Simulation summary

| Formula | Case | Theory | Net Bader charge on the adsorbate [e] | Work function change on adsorption [eV] | Highest harmonic wavenumber of the adsorbate [cm-1] |
|---|---|---|---|---|---|
| NH2NH adsorbed on Ir(111) precovered with 1.9 hfac per nm² | 1.61 nm² cell, hfac: hexafluoroacetylacetonate | rev-vdW-DF2 | -0.04 | -0.42 | 3360 |
| incoming Al atom adsorbed on Rh(211) with 5.6 Al per nm² already on the surface | 1.78 nm² of surface per periodic cell | rev-vdW-DF2 | 1.04 | -0.09 | 292 |